Simulation summary

formula & symmetry & case & theory & result \\
\hline
MgZn5O6 & C2 & - & GGA-PBEsol & B$_0$ 141 GPa \\
AlCTiW & P-3m1 & Zn$_{Al}$ center, 25% Zn doping & GGA-PBEsol & density of states within about 0.4 eV of the Fermi energy 0.407 states/eV per atom \\